Simulation summary

Within hybrid DFT (HSE06), TiBr2 (10-13) [P-3m1] (top layer Br, then Br, Ti and Br, from the bulk band edges) is found to have an ionization potential (IP) of 5.84 eV. Within hybrid DFT (HSE06), SrInAsO (10-10) [P63mc] (top layer a half-occupied layer of In2O2, then SrAs, from the bulk band edges) is found to have an ionization potential (IP) of 4.25 eV. Sr3EuRhO6 (02-21) [R-3c] (top layer O, then SrEuO (out of SrEuO2) and O, from the bulk band edges) was studied in hybrid DFT (HSE06), where its ionization potential (IP) equals 4.17 eV. Within hybrid DFT (HSE06), trirutile NiSb2O6 (110) (top layer 3 O, then Ni2Sb4O6, from the bulk band edges) is found to have an ionization potential (IP) of 9.14 eV. The (10-1) surface of Ca2ZnAsN [P21/m] (ending in As over CaZn, from the bulk band edges) was studied in hybrid DFT (HSE06), where its ionization potential (IP) equals 3.75 eV. Within hybrid DFT (HSE06), MnFeF5 (10-2) [C2/c] (top layer F, then MnFeF3, from the bulk band edges) is found to have an ionization potential (IP) of 7.13 eV. Within hybrid DFT (HSE06), the (110) surface of pyrite-type PtP2 [Pa-3] (ending in P over Pt2P2, from the bulk band edges) is found to have an ionization potential (IP) of 5.65 eV. Cs3BiO3 (100) [P213] (top layer O, then Cs, BiO and Cs2O, from the bulk band edges) was studied in hybrid DFT (HSE06), where its ionization potential (IP) equals 4.96 eV. The (100) surface of Sr(OH)2 [Pnma] (ending in H over H and O, from the bulk band edges) was studied in hybrid DFT (HSE06), where its ionization potential (IP) equals 5.98 eV. The (100) surface of BaMo2TeO9 [P21] (ending in O (out of 3 O) over 2 O (out of 3 O) and Mo2O, from the bulk band edges) was studied in hybrid DFT (HSE06), where its ionization potential (IP) equals 9.16 eV. rock-salt MnO (210) [Fm-3m] (top layer MnO, then MnO, from the bulk band edges) was studied in r²SCAN+U, where its ionization potential (IP) equals 4.38 eV. Within hybrid DFT (HSE06), NaTbP2S6 (-112) [P-1] (top layer a half-occupied layer of S, then a half-occupied layer of S and S, from the bulk band edges) (remark: 4f levels left out) is found to have an ionization potential (IP) of 6.80 eV. Within DFT (r2SCAN), Cu2ZnGeSe2S2 (100) [Fmm2] (top layer a half-occupied layer of Cu2S2, then ZnGeSe2, from the bulk band edges) is found to have an ionization potential (IP) of 5.38 eV. Ba4GeSiS8 (010) [Pmc21] (top layer Ba, then 2 S, from the bulk band edges) was studied in r²SCAN+rVV10, where its ionization potential (IP) equals 4.82 eV. C2H10F10N2Np2 (10-1) [C2/c] (top layer F (out of H2F), then F, 2 H (out of H2F) and F, from the bulk band edges) was studied in r²SCAN+rVV10, where its ionization potential (IP) equals 6.26 eV. Gd3YO6 (10-11) [R-3] (top layer a half-occupied layer of Gd, then O and O, from the bulk band edges) was studied in hybrid DFT (HSE06), where its ionization potential (IP) equals 5.85 eV.